DFT results

Formula; Space group; System; Functional; Result
LuPdGa2; Cmcm; -; DFT-r2SCAN; bulk modulus 114 GPa
Ca2HfO4; Pbam; -; G0W0 with spin-orbit coupling; calculated Eg 6.27 eV
Cd2BeTe3; Cc; -; strained cells' levels (r2SCAN, without spin-orbit coupling); electron DP constant 5.7 eV
YMn2Si2; I4/mmm; -; DFT-r2SCAN; "shear modulus 90 GPa; elastic modulus 219 GPa"
Zr3NbC4; R-3m; -; DFT-r2SCAN; ρph(300 K) along the most conductive axis 36.14 μΩ·cm
HfMoC2; P6_3/mmc; temperature: 300, grain: 20; DFT-r2SCAN; "fractional four-phonon contribution to the inverse lifetime of heat-carrying phonons at room temperature from Boltzmann transport theory at the r2SCAN level 4.4 %; thermal-conductivity-weighted median phonon mean free path at room temperature from r2SCAN BTE calculations 151.8 nm"
Fe7PtN2(1 1 1) surface; Fm-3m; -; DFT-r2SCAN; E_surf 2.05 J m-2
Ni19Ge12; C2; -; r2SCAN, at 300 K with vibrations; r2SCAN volume at room temperature including vibrational effects 12.49 Å^3/atom
Ca3Lu4O9; R3; -; DFT-r2SCAN; net magnetic moment μ 0.00 μB/atom
Y2MoRu3; P63/mmc; spin-orbit: if heavy; DFT-r2SCAN; "r2SCAN electron-phonon resistivity at room temperature in the lowest-resistivity direction, including any SOC correction 35.46 μΩ·cm; ratio of worst-direction to best-direction resistivity in r2SCAN, after any SOC correction 2.31; Ziman resistivity ρe-ph at T = 77 K (r²SCAN plus SOC correction, if any) 9.71 μΩ·cm; d ln ρe-ph/dT at room temperature (r2SCAN, SOC-corrected where applicable) 0.355 % per K; electron Drude lifetime τD at room temperature from r2SCAN, with spin–orbit correction if any 7.3 fs; r2SCAN plasma frequency 3.42 eV"
Ga4SnO8; C2/m; -; DFT-HSE06; V/N 11.6 Å^3/atom
Sc5SbTe5; C2/m; -; r2SCAN+rVV10; bulk modulus 58 GPa